DFT results

Mg2Ga2S5, sheet, two layers, turned 180°, S over S | rVV10 | electron affinity: 4.61 eV